Simulation summary

Within r2SCAN with semicore states, a Zn atom (bonded to 4 O at 1.91 to 2.02 Å) in amorphous InGaZnO_x (In/Ga/Zn molar ratio 1/1/4) (defect-free, quenched sample 1) (remark: such values missed their lab check; a learned potential made the glass) is found to have a quadrupole coupling C_Q of ⁶⁷Zn of 14.7 MHz.